[HSEsol] BaSm₂ZnO₅ (#62) (remark: 4f levels left out): calculated smallest valence-to-conduction band separation at the same k-point = 4.52 eV
[PBEsol] Tl₃CuNb₂Se₁₂ (#14): calculated smallest valence-to-conduction band separation at the same k-point = 0.90 eV
[DD-RSH-CAM with spin-orbit coupling] α-trizinc diphosphide (#137), using the r²SCAN-relaxed structure: calculated smallest valence-to-conduction band separation at the same k-point = 1.37 eV [measured: band gap = 1.5 eV (300 K, direct)]
[r²SCANh] Mn15Si26 (I-42d): calculated smallest valence-to-conduction band separation at the same k-point = 0.45 eV [measured: band gap = 0.7 eV (single crystal, thermal gap, extrapolated to 0 K, corrected for MnSi precipitates, resistivity vs temperature)]